Computed values

formula & space group & case & method & result & experimental value \\
\hline
SnSiO4 & F-43m & - & r2SCAN & electron effective mass m* 0.51 m_e & - \\
trigonal InAlN$_2$ & P3m1, no. 156 & - & HSE06@PBE & theoretical band gap 1.92 eV & Al0.5In0.5N (alloy, wurtzite, P63mc): optical gap = 2.56 eV (film, sputtered on sapphire, degenerate n-type 10^20-10^21 cm-3, Burstein-Moss shifted) \\
tetragonal Cu$_3$Al$_3$N$_2$F$_6$ & P$\bar{4}$m2, no. 115 & at 4 gigapascals & PET-MAD-S 1.6 (machine-learned potential) & mean atomic volume 10.0 A^3/atom & - \\
LaAuAl3 & I4mm & on the lattice of LaCuAl3 & r2SCAN & density of states within about 0.2 eV of the Fermi energy 0.232 states/eV per atom & - \\